Calculated properties

Q: What does PET-OMat-S (machine-learned potential) give for Ca2Mg3Pd2 (C2/m) (-1% biaxial strain in the (001) plane) (remark: without LO-TO splitting)?
A: The ω_max(Γ) is 262 cm-1.

Task: estimate the vdW-DF-C09 result for Pd2Ni (I4/mmm) (under uniaxial strain of +3% in the [001] direction, other dimensions fixed).
Answer: density of states N(E) averaged over approximately EF ± 0.2 eV 1.619 states/eV per atom, average Fermi velocity 2.648 10⁵ m/s, spin polarization near the Fermi level -73.97 % and largest local magnetic moment (spin contribution) 0.878 Bohr magnetons

Task: estimate the r2SCAN+D3(BJ) result for InGa2TeSe2 (P3m1) ((0001) biaxial strain, ε = +3.6%).
Answer: V/N 29.4 A^3/atom

Q: What does PET-OMAD-S (machine-learned potential) give for Hf3GaN2 (Immm) (remark: without LO-TO splitting)?
A: The ω_max(Γ) is 521 cm-1.

Q: What does DFT (PBEsol) give for Zr2Zn3Al (Pmm2)?
A: The E_f is -0.40 eV/atom.

Q: What does r2SCAN meta-GGA give for calcium metaniobate (C2/m) ((001) biaxial strain, ε = -0.5%)?
A: The ΔE vs. the undeformed cell is 0.468 meV/atom and the average in-plane stress (σxx + σyy)/2 (tensile > 0) is -1.089 GPa.

Task: estimate the r2SCAN meta-GGA result for ordered Ge0.25Si0.75 (Cmcm) ((001) biaxial strain, ε = -2.25%).
Answer: ΔE vs. the undeformed cell 14.33 meV/atom and average in-plane stress (σxx + σyy)/2 (tensile > 0) -4.991 GPa

Task: estimate the DFT (PBEsol) result for α-boron (under uniaxial strain of +2.25% in the [11-20] direction, other dimensions fixed).
Answer: ΔE vs. the undeformed cell 4.910 meV/atom and axial stress under uniaxial loading (tensile positive) 9.373 GPa